First-principles data

orthorhombic InVO₃ in No. 62
functional: r2SCAN+U
heat of formation: -2.2 eV/atom

monoclinic BaScCo₃ in No. 12
functional: r²SCAN
heat of formation: -0.1 eV/atom